Simulation summary

Calculations on Al at the fcc Cu Σ13(431)[-111] STGB (on Cu sites, solute coverage 3.07 atoms/nm²) with r2SCAN yield a shortest Al–Cu interatomic distance of 2.51 Å, an Al solute Bader net charge of 1.49 e and a Δδn (normal expansion, relative to clean GB) of 0.07 Å.